{"formula": "H/Si(110) at a coverage of one H on every top-layer Si atom", "case": "etch step H2O2(g) → H2O (near the surface, with no covalent bond to it) + O (on the site's own Si and its neighbour Si), with the surface's Si-Si parted (the first reaction of H2O2 near the Si-Si back bond of (*Si)(*SiH)2SiF), cell area 1.25 nm²", "xc": "r2SCAN+rVV10", "remark": "its k-points omit Γ, so the gap may be too wide", "vacuum-referenced highest occupied eigenvalue of the slab prior to the step [eV]": -5.45, "vacuum-referenced lowest unoccupied eigenvalue of the slab prior to the step [eV]": -3.37}